First-principles data

DFT (r2SCAN) run on amorphous indium gallium zinc oxide with an atomic ratio of In:Ga:Zn = 1:1:4, Zn atom (with a share of the trapped electrons; neighbours O at 1.99, 1.99 and 2.10 Å; nearest metal In at 2.63 Å; 2.35 Å from the defect) at interstitial H (charge -1; as a hydroxyl; nearest metals Zn at 2.3 Å, Zn at 2.7 Å, Zn at 2.7 Å, Ga at 2.8 Å and In at 2.8 Å) (remark: not checked against measurements; a learned potential made the glass; metals trap two of the electrons, and in HSE06 such forms are almost never as stable as charge +1; includes a lasting rearrangement of the glass; without the cell's charged background, about 0.2 eV higher per unit of positive charge; with the core hole its sign may differ) finished: initial-state Zn 1s binding-energy shift (relative to its element's mean in the defect-free film) = 1.02 eV, initial-state Zn 1s binding-energy shift (relative to the same atom without the defect) = 0.83 eV
DFT (r2SCAN) run on Ga-Zn-O in the amorphous phase (Ga:Zn at. ratio 2:1), Zn atom (bonded to 4 O; 3.27 Å from the defect) at interstitial H (charge -1; as a hydroxyl; nearest metals Zn at 2.3 Å, Ga at 2.4 Å, Zn at 2.9 Å, Ga at 2.9 Å and Ga at 3.1 Å) (remark: not checked against measurements; a learned potential made the glass; metals trap two of the electrons; includes a lasting rearrangement of the glass; without the cell's charged background, about 0.2 eV higher per unit of positive charge; with the core hole its sign may differ) finished: initial-state Zn 1s binding-energy shift (relative to its element's mean in the defect-free film) = -0.08 eV, initial-state Zn 1s binding-energy shift (relative to the same atom without the defect) = -0.92 eV
DFT (r2SCAN) run on amorphous indium gallium zinc oxide with an atomic ratio of In:Ga:Zn = 2:1:1, Zn atom (bonded to 4 O; 3.92 Å from the defect) at interstitial H (charge -1; as H on metal; nearest metals In at 1.8 Å, Ga at 1.9 Å, Ga at 2.7 Å, Ga at 3.2 Å and In at 3.2 Å) (remark: not checked against measurements; a learned potential made the glass; the structure isn't a minimum in HSE06; usually not the lowest form at this charge; includes a lasting rearrangement of the glass; without the cell's charged background, about 0.2 eV higher per unit of positive charge; with the core hole its sign may differ) finished: initial-state Zn 1s binding-energy shift (relative to its element's mean in the defect-free film) = -0.09 eV, initial-state Zn 1s binding-energy shift (relative to the same atom without the defect) = -0.26 eV
DFT (r2SCAN) run on In-Zn-O in the amorphous phase (In:Zn at. ratio 1:1), Zn atom (bonded to 4 O; 3.45 Å from the defect) at interstitial H (charge -1; as a hydroxyl; nearest metals In at 2.2 Å, Zn at 2.3 Å, Zn at 2.3 Å, Zn at 2.5 Å and Zn at 2.8 Å) (remark: not checked against measurements; a learned potential made the glass; it may ionize in a larger cell; metals trap two of the electrons, and in HSE06 such forms are almost never as stable as charge +1; without the cell's charged background, about 0.2 eV higher per unit of positive charge; with the core hole its sign may differ) finished: initial-state Zn 1s binding-energy shift (relative to its element's mean in the defect-free film) = 0.13 eV, initial-state Zn 1s binding-energy shift (relative to the same atom without the defect) = 0.04 eV
DFT (r2SCAN) run on amorphous In-Ga-Zn oxide (In:Ga:Zn = 4:1:1), Zn atom (bonded to 4 O; 3.59 Å from the defect) at an O vacancy holding one H (charge -1; as H on metal; the missing O was bonded to 2 In, 1 Ga and 1 Zn; nearest metals Zn at 2.0 Å, In at 2.2 Å, In at 2.3 Å, Ga at 2.5 Å and Ga at 3.3 Å) (remark: not checked against measurements; a learned potential made the glass; it may ionize in a larger cell; metals trap two of the electrons, and in HSE06 such forms are almost never as stable as charge +1; without the cell's charged background, about 0.2 eV higher per unit of positive charge; with the core hole its sign may differ) finished: initial-state Zn 1s binding-energy shift (relative to its element's mean in the defect-free film) = 0.13 eV, initial-state Zn 1s binding-energy shift (relative to the same atom without the defect) = -0.10 eV
DFT (r2SCAN) run on Ga-Zn-O in the amorphous phase (Ga:Zn at. ratio 1:2), Zn atom (bonded to 5 O; 3.15 Å from the defect) at interstitial H (charge +1; as a hydroxyl; nearest metals Zn at 2.5 Å, Ga at 2.5 Å, Zn at 2.6 Å, Zn at 2.9 Å and Zn at 3.1 Å) (remark: not checked against measurements; a learned potential made the glass; without the cell's charged background, about 0.2 eV higher per unit of positive charge; with the core hole its sign may differ) finished: initial-state Zn 1s binding-energy shift (relative to its element's mean in the defect-free film) = 0.27 eV, initial-state Zn 1s binding-energy shift (relative to the same atom without the defect) = 0.08 eV
DFT (r2SCAN) run on InGaZnO4 (amorphous), Zn atom (bonded to 5 O; 3.64 Å from the defect) at interstitial H (charge +1; as a hydroxyl; nearest metals Zn at 2.6 Å, In at 2.6 Å, Ga at 2.6 Å, In at 2.7 Å and Zn at 2.8 Å) (remark: not checked against measurements; a learned potential made the glass; includes a lasting rearrangement of the glass; without the cell's charged background, about 0.2 eV higher per unit of positive charge; with the core hole its sign may differ) finished: initial-state Zn 1s binding-energy shift (relative to its element's mean in the defect-free film) = 0.05 eV, initial-state Zn 1s binding-energy shift (relative to the same atom without the defect) = 0.07 eV
DFT (r2SCAN) run on amorphous indium gallium zinc oxide with an atomic ratio of In:Ga:Zn = 3:2:1, Zn atom (neighbours O at 1.97, 2.04, 2.09 and 2.25 Å; H at 1.73 Å; nearest metal Zn at 3.16 Å; 1.73 Å from the defect) at interstitial H (charge -1; as H on metal; nearest metals Zn at 1.7 Å, In at 2.0 Å, Ga at 3.0 Å, In at 3.3 Å and Zn at 3.4 Å) (remark: not checked against measurements; a learned potential made the glass; usually not the lowest form at this charge; includes a lasting rearrangement of the glass; without the cell's charged background, about 0.2 eV higher per unit of positive charge; with the core hole its sign may differ) finished: initial-state Zn 1s binding-energy shift (relative to its element's mean in the defect-free film) = 0.11 eV, initial-state Zn 1s binding-energy shift (relative to the same atom without the defect) = 0.06 eV
DFT (r2SCAN) run on In-Zn-O in the amorphous phase (In:Zn at. ratio 1:5), Zn atom (bonded to 4 O; 2.29 Å from the defect) at an O vacancy holding two H (charge 0; as two H on metals; the missing O was bonded to 4 Zn; nearest metals Zn at 1.9 Å, Zn at 1.9 Å, Zn at 2.3 Å, Zn at 2.4 Å and Zn at 3.1 Å) (remark: not checked against measurements; a learned potential made the glass; with the core hole its sign may differ) finished: initial-state Zn 1s binding-energy shift (relative to its element's mean in the defect-free film) = 0.24 eV, initial-state Zn 1s binding-energy shift (relative to the same atom without the defect) = 0.31 eV
DFT (r2SCAN) run on amorphous indium gallium zinc oxide with an atomic ratio of In:Ga:Zn = 1:3:6, Zn atom (bonded to 4 O; 3.62 Å from the defect) at interstitial H (charge -1; as a hydroxyl; nearest metals Zn at 2.4 Å, In at 2.6 Å, Ga at 2.6 Å, Ga at 2.6 Å and Zn at 2.7 Å) (remark: not checked against measurements; a learned potential made the glass; metals trap two of the electrons, and in HSE06 such forms are almost never as stable as charge +1; without the cell's charged background, about 0.2 eV higher per unit of positive charge; with the core hole its sign may differ) finished: initial-state Zn 1s binding-energy shift (relative to its element's mean in the defect-free film) = 0.08 eV, initial-state Zn 1s binding-energy shift (relative to the same atom without the defect) = -0.02 eV
DFT (r2SCAN) run on amorphous In-Zn oxide (In:Zn = 1:2), Zn atom (bonded to 4 O; 2.97 Å from the defect) at interstitial H (charge -1; as a hydroxyl; nearest metals Zn at 2.3 Å, Zn at 2.4 Å, In at 2.8 Å, Zn at 3.0 Å and In at 3.0 Å) (remark: not checked against measurements; a learned potential made the glass; it may ionize in a larger cell; metals trap two of the electrons, and in HSE06 such forms are almost never as stable as charge +1; without the cell's charged background, about 0.2 eV higher per unit of positive charge; with the core hole its sign may differ) finished: initial-state Zn 1s binding-energy shift (relative to its element's mean in the defect-free film) = -0.12 eV, initial-state Zn 1s binding-energy shift (relative to the same atom without the defect) = -0.28 eV
DFT (r2SCAN) run on In-Zn-O in the amorphous phase (In:Zn at. ratio 1:3), Zn atom (neighbours O at 1.94, 1.96 and 2.00 Å; H at 1.62 Å; nearest metal Zn at 3.11 Å; 1.62 Å from the defect) at interstitial H (charge -1; as H on metal; nearest metals Zn at 1.6 Å, Zn at 1.9 Å, In at 2.2 Å, Zn at 3.0 Å and Zn at 3.1 Å) (remark: not checked against measurements; a learned potential made the glass; usually not the lowest form at this charge; without the cell's charged background, about 0.2 eV higher per unit of positive charge; with the core hole its sign may differ) finished: initial-state Zn 1s binding-energy shift (relative to its element's mean in the defect-free film) = 0.36 eV, initial-state Zn 1s binding-energy shift (relative to the same atom without the defect) = 0.52 eV